Calculations on the dissociation equilibrium [Hf(H₃SiO₄)(OH)(H₂O)₅]²⁺ ⇄ H⁺ + [Hf(H₃SiO₄)(OH)₂(H₂O)₃]⁺ + H₂O in aqueous medium (ligand, in any protonation state: silicate) with ωB97M-V/SMD//B3LYP-D4 with no outer waters and a literature proton hydration energy (remark: this method missed its lab check; the method's mean absolute error on like measurements is 4.1 log units) yield a pK_a at 25 °C of -4.0 and a ΔG° of reaction at 25 °C of -22.5 kJ/mol.